trigonal ZrWC [No. 156] by DFT-PBEsol -> D(E) averaged from about 0.2 eV below to about 0.2 eV above EF 0.576 states/eV per atom, mean Fermi speed 2.129 10⁵ m/s, Hill-averaged shear modulus GH 67.83 GPa, polycrystalline Young's modulus (Hill) 185.3 GPa, elastic stiffness c11 397.2 GPa, elastic stiffness c12 157.3 GPa